Simulation summary

crystal & space group & system & functional & remark & energy of substitution [eV] \\
\hline
Be2Cl3I & Cm & Cu substituting for Be, 1 in 12 & PET-OMat-S+D3(BJ) (machine-learned potential) & - & 2.53 \\
WAl$_5$ & P6$_3$22, No. 182 & tungsten-site magnesium, 1/8 substitution & r2SCAN meta-GGA & - & 2.29 \\
In2AlSb3 & P1 & Se substituting for Sb (next to 3 Al, 1 In and 2 Sb), 1 in 18 & GGA-PBEsol & - & -0.44 \\
Sc$_8$GeAs$_5$ & I$\bar{4}$, No. 82 & scandium-site lutetium (site 2 of 2), 1/16 substitution & r²SCAN+SOC & doubtful: it includes the strain energy of another functional's geometry & 0.14 \\
CaRh$_2$P$_2$ & I4/mmm, No. 139 & rhodium-site platinum, 1/10 substitution & PET-MAD-S 1.6 (machine-learned potential) & - & 0.56 \\
PbS & P2$_1$/m, No. 11 & lead-site tin (6-fold site), 1/16 substitution & HSE06 hybrid DFT & doubtful: it includes the strain energy of another functional's geometry & 0.27 \\
HfNi2Si2 & I4/mmm & As substituting for Si, 1 in 18 & BEEF-vdW & - & 0.76 \\
RhCu$_3$Al$_6$ & P3m1, No. 156 & aluminum-site tin (site 1 of 6), 1/18 substitution & MACE-MPA-0 (machine-learned potential) & - & 0.85 \\
C15 TaV2 & Fd-3m & Sc substituting for V, 1 in 16 & BEEF-vdW & doubtful: it includes the strain energy of another functional's geometry & 2.05 \\
tsumoite (BiTe) & - & bismuth-site yttrium (site 3 of 3), 1/18 substitution & SCAN+rVV10 & doubtful: it includes the strain energy of another functional's geometry & -0.75 \\
orthorhombic ZnPdHf2Ge2 & Pmc2_1, no. 26 & Al-for-Zn substitution, site fraction 1/4 & SOGGA & - & -0.24 \\
Y$_2$ScNiCu$_2$Al$_3$ & Amm2, No. 38 & copper-site gold, 1/8 substitution & r²SCAN+SOC & doubtful: it includes the strain energy of another functional's geometry & -1.24 \\
CuHfP$_2$ & P4/nmm, No. 129 & copper-site silver, 1/8 substitution & PET-OMat-S (machine-learned potential) & - & 1.01 \\
Cd$_4$Zn$_2$S$_3$Te$_3$ & P1, No. 1 & cadmium-site bismuth (site 3 of 4), 1/8 substitution & HSE06 hybrid DFT & - & 2.57 \\
VW5N6 & P-6m2 & O substituting for N (site 1 of 3), 1 in 24 & rMS-RPBEl & doubtful: it includes the strain energy of another functional's geometry & -0.24 \\
L12 Ni$_3$Si & - & nickel-site bismuth, 1/24 substitution & GGA-PBEsol & - & 4.45 \\
Fe3CoPt2Ni2 & Pmmm & Cu substituting for Fe (next to 4 Fe, 4 Ni and 4 Pt), 1 in 12 & SevenNet-l3i5 (machine-learned potential) & - & -0.79 \\
ilmenite-type ZnSnO$_3$ & R$\bar{3}$, No. 148 & zinc-site sodium, 1/8 substitution & r2SCAN meta-GGA & - & 1.69 \\
MgZr$_2$N$_3$ & Pnma, No. 62 & magnesium-site cobalt, 1/8 substitution & r²SCAN+rVV10 & doubtful: it includes the strain energy of another functional's geometry & 2.45 \\
CdSiP$_2$ chalcopyrite & - & silicon-site manganese, 1/10 substitution & r2SCAN meta-GGA & doubtful & 1.02 \\
PdSn$_5$ & Fmmm, No. 69 & tin-site gallium (site 1 of 3), 1/20 substitution & DFT-LDA & - & 0.06 \\
KBO$_2$ & R$\bar{3}$c, No. 167 & boron-site silicon, 1/12 substitution & GGA-PBEsol & - & 2.82 \\
SrHf$_2$N$_3$ & C2/m, No. 12 & nitrogen-site chlorine (4-fold site), 1/15 substitution & r²SCAN+SOC & doubtful: it includes the strain energy of another functional's geometry & 3.13 \\
Cu2HgSnTe4 & I-42m & Rh substituting for Sn, 1 in 4 & WC & doubtful: it includes the strain energy of another functional's geometry & 1.23 \\